DFT results

a-Si0.53B0.36La0.11O0.74N0.68 | r2SCAN+rVV10 (remark: a learned potential made the glass) | volumetric mass density: 3.044 g/cm3 | tensile modulus: 108 GPa | mean cationic coordination number ⟨CN⟩: 3.92 | average bond length: 1.791 Å | formation energy: -1.98 eV atom⁻¹
a-HfO2–WO3–TeO2 (17 mol% HfO2, 9 mol% WO3, 74 mol% TeO2) | r2SCAN+rVV10 (remark: a learned potential made the glass) | volumetric mass density: 6.141 g/cm3 | tensile modulus: 56.6 GPa | mean cationic coordination number ⟨CN⟩: 4.49 | average bond length: 1.977 Å | formation energy: -1.68 eV atom⁻¹
a-Ge31Te15S54 (at.%) | r2SCAN+rVV10 (remark: a learned potential made the glass) | volumetric mass density: 3.298 g/cm3 | tensile modulus: 17.8 GPa | mean coordination number (MCN): 2.62 | average bond length: 2.314 Å | formation energy: -0.217 eV atom⁻¹
Fe71Ni13B16 metallic glass (at.%) | r2SCAN (remark: a learned potential made the glass) | volumetric mass density: 7.567 g/cm3 | mean coordination number (MCN): 12.3 | average bond length: 2.487 Å | formation energy: 0.0334 eV atom⁻¹
a-Si0.65Ca0.35O1.02N0.42 | r2SCAN+rVV10 (remark: a learned potential made the glass) | volumetric mass density: 2.816 g/cm3 | tensile modulus: 102 GPa | mean cationic coordination number ⟨CN⟩: 4.66 | average bond length: 2.001 Å | formation energy: -2.57 eV atom⁻¹
amorphous As40Sb11Se49 | r2SCAN+rVV10 (remark: a learned potential made the glass) | volumetric mass density: 4.680 g/cm3 | tensile modulus: 17.0 GPa | mean coordination number (MCN): 2.55 | average bond length: 2.499 Å | formation energy: -0.0456 eV atom⁻¹
a-Si0.81B0.19O0.45N0.97 | r2SCAN+rVV10 (remark: a learned potential made the glass) | volumetric mass density: 2.700 g/cm3 | tensile modulus: 169 GPa | mean cationic coordination number ⟨CN⟩: 3.79 | average bond length: 1.672 Å | formation energy: -1.52 eV atom⁻¹
amorphous Cu74Ti26 | r2SCAN (remark: a learned potential made the glass) | volumetric mass density: 7.563 g/cm3 | mean coordination number (MCN): 12.2 | average bond length: 2.634 Å | formation energy: 0.0275 eV atom⁻¹
a-Ge29Si14Te57 (at.%) | r2SCAN+rVV10 (remark: a learned potential made the glass) | volumetric mass density: 4.979 g/cm3 | tensile modulus: 23.9 GPa | mean coordination number (MCN): 2.82 | average bond length: 2.629 Å | formation energy: 0.0401 eV atom⁻¹
amorphous La45Te55 oxide | r2SCAN+rVV10 (remark: a learned potential made the glass) | volumetric mass density: 5.633 g/cm3 | tensile modulus: 49.0 GPa | mean cationic coordination number ⟨CN⟩: 5.36 | average bond length: 2.294 Å | formation energy: -2.28 eV atom⁻¹
Ti64Ni36 metallic glass (at.%) | r2SCAN (remark: a learned potential made the glass) | volumetric mass density: 5.900 g/cm3 | mean coordination number (MCN): 12.4 | average bond length: 2.749 Å | formation energy: -0.202 eV atom⁻¹
a-Al0.64Si0.24B0.12O1.24N0.25 | r2SCAN+rVV10 (remark: a learned potential made the glass) | volumetric mass density: 2.828 g/cm3 | tensile modulus: 134 GPa | mean cationic coordination number ⟨CN⟩: 4.17 | average bond length: 1.751 Å | formation energy: -2.69 eV atom⁻¹
amorphous Hf51La23Si21Ta5 oxide | r2SCAN+rVV10 (remark: a learned potential made the glass) | volumetric mass density: 7.035 g/cm3 | tensile modulus: 101 GPa | mean cationic coordination number ⟨CN⟩: 5.94 | average bond length: 2.145 Å | formation energy: -3.55 eV atom⁻¹
a-Si0.66B0.34O0.56N0.84 | r2SCAN+rVV10 (remark: a learned potential made the glass) | volumetric mass density: 2.538 g/cm3 | tensile modulus: 147 GPa | mean cationic coordination number ⟨CN⟩: 3.66 | average bond length: 1.629 Å | formation energy: -1.62 eV atom⁻¹
W58Ni42 metallic glass (at.%) | r2SCAN (remark: a learned potential made the glass) | volumetric mass density: 15.77 g/cm3 | mean coordination number (MCN): 12.5 | average bond length: 2.707 Å | formation energy: 0.238 eV atom⁻¹
a-HfO2–Y2O3–TiO2 (80.7 mol% HfO2, 10.5 mol% Y2O3, 8.8 mol% TiO2) | r2SCAN+rVV10 (remark: a learned potential made the glass) | volumetric mass density: 8.311 g/cm3 | tensile modulus: 143 GPa | mean cationic coordination number ⟨CN⟩: 6.41 | average bond length: 2.137 Å | formation energy: -3.73 eV atom⁻¹
a-Ga13Ge9Se42.9S35.1 (at.%) | a learned potential | volumetric mass density: 3.478 g/cm3 | atomic number density: 34.48 atoms/nm³ | average CN: 2.496
a-La0.54Zr0.32Si0.14O0.81N0.61 | r2SCAN+rVV10 (remark: a learned potential made the glass) | volumetric mass density: 5.661 g/cm3 | tensile modulus: 92.8 GPa | mean cationic coordination number ⟨CN⟩: 5.78 | average bond length: 2.325 Å | formation energy: -2.69 eV atom⁻¹
amorphous Ta63Si24La13 oxide | r2SCAN+rVV10 (remark: a learned potential made the glass) | volumetric mass density: 6.419 g/cm3 | tensile modulus: 80.7 GPa | mean cationic coordination number ⟨CN⟩: 5.49 | average bond length: 1.999 Å | formation energy: -3.11 eV atom⁻¹
Fe78Nb10Co6Si6 metallic glass (at.%) | r2SCAN (remark: a learned potential made the glass) | volumetric mass density: 7.699 g/cm3 | mean coordination number (MCN): 12.7 | average bond length: 2.628 Å | formation energy: 0.0585 eV atom⁻¹
Co63Y25Mo12 metallic glass (at.%) | r2SCAN (remark: a learned potential made the glass) | volumetric mass density: 7.270 g/cm3 | mean coordination number (MCN): 11.9 | average bond length: 2.812 Å | formation energy: 0.0967 eV atom⁻¹
a-Al2O3–SiO2–TiO2 (31.6 mol% Al2O3, 61.8 mol% SiO2, 6.6 mol% TiO2) | a learned potential | volumetric mass density: 2.507 g/cm3 | atomic number density: 73.49 atoms/nm³ | mean cationic coordination number: 4.185
a-Al2O3–SiO2 (69.5 mol% Al2O3, 30.5 mol% SiO2) | r2SCAN+rVV10 (remark: a learned potential made the glass) | volumetric mass density: 3.046 g/cm3 | tensile modulus: 136 GPa | mean cationic coordination number ⟨CN⟩: 4.51 | average bond length: 1.784 Å | formation energy: -3.15 eV atom⁻¹
a-HfO2–Al2O3–La2O3 (67.5 mol% HfO2, 25.2 mol% Al2O3, 7.3 mol% La2O3) | r2SCAN+rVV10 (remark: a learned potential made the glass) | volumetric mass density: 6.996 g/cm3 | tensile modulus: 136 GPa | mean cationic coordination number ⟨CN⟩: 5.76 | average bond length: 2.070 Å | formation energy: -3.55 eV atom⁻¹
a-SiO2–Al2O3–ZrO2 (82 mol% SiO2, 9.3 mol% Al2O3, 8.7 mol% ZrO2) | r2SCAN+rVV10 (remark: a learned potential made the glass) | volumetric mass density: 2.542 g/cm3 | tensile modulus: 73.2 GPa | mean cationic coordination number ⟨CN⟩: 4.11 | average bond length: 1.685 Å | formation energy: -3.02 eV atom⁻¹
amorphous Fe65B25Ta10 | r2SCAN (remark: a learned potential made the glass) | volumetric mass density: 8.801 g/cm3 | mean coordination number (MCN): 12.1 | average bond length: 2.485 Å | formation energy: -0.0170 eV atom⁻¹
amorphous In56Ga24Zn20 oxide | r2SCAN+rVV10 (remark: a learned potential made the glass) | volumetric mass density: 6.253 g/cm3 | tensile modulus: 103 GPa | mean cationic coordination number ⟨CN⟩: 5.07 | average bond length: 2.069 Å | formation energy: -1.79 eV atom⁻¹
a-Y2O3–HfO2–Al2O3 (32.4 mol% Y2O3, 52.9 mol% HfO2, 14.7 mol% Al2O3) | r2SCAN+rVV10 (remark: a learned potential made the glass) | volumetric mass density: 6.458 g/cm3 | tensile modulus: 129 GPa | mean cationic coordination number ⟨CN⟩: 6.02 | average bond length: 2.152 Å | formation energy: -3.69 eV atom⁻¹
amorphous As10Ge9In8Te73 | r2SCAN+rVV10 (remark: a learned potential made the glass) | volumetric mass density: 5.549 g/cm3 | tensile modulus: 18.8 GPa | mean coordination number (MCN): 2.62 | average bond length: 2.747 Å | formation energy: 0.0143 eV atom⁻¹
a-HfO2-TiO2-SiO2 (molar ratio 86:9:5) | r2SCAN+rVV10 (remark: a learned potential made the glass) | volumetric mass density: 8.689 g/cm3 | tensile modulus: 149 GPa | mean cationic coordination number ⟨CN⟩: 6.32 | average bond length: 2.082 Å | formation energy: -3.66 eV atom⁻¹
a-Si11.5As24Sb23Te41.5 (at.%) | a learned potential | volumetric mass density: 5.300 g/cm3 | atomic number density: 31.24 atoms/nm³ | average CN: 2.931
a-SnO2-ZrO2-SiO2 (molar ratio 61:24:15) | r2SCAN+rVV10 (remark: a learned potential made the glass) | volumetric mass density: 5.599 g/cm3 | tensile modulus: 107 GPa | mean cationic coordination number ⟨CN⟩: 5.72 | average bond length: 2.042 Å | formation energy: -2.34 eV atom⁻¹